Simulation summary

| Compound | Symmetry | System | Functional | Remark | Defect formation energy [eV] |
|---|---|---|---|---|---|
| PdScZn$_4$ | F$\bar{4}$3m, No. 216 | neutral Zn vacancy, 24-atom cell, from the pure elements | HSE06 | doubtful: it includes the strain energy of another functional's geometry | -0.24 |
| AlNbRh$_2$ | P4/mmm, No. 123 | neutral Al vacancy, 32-atom cell, from the pure elements | HSE06 | doubtful: it includes the strain energy of another functional's geometry | 4.36 |